Simulation summary

[r2SCAN, with a whole hole] trigonal KTiC₂N₄ [P3̄m1, #164], element: C, hole: whole: C K-edge energy at the first inflection point (full core hole) = 286.4 eV, position of the lowest-energy peak in the carbon K-edge X-ray absorption spectrum calculated with a full 1s core hole = 287.6 eV, cross-section σ at the first carbon K-edge NEXAFS peak with a full 1s hole = 7.557 Mb, position of the carbon K-edge absorption maximum in the full core-hole (FCH) approximation = 287.6 eV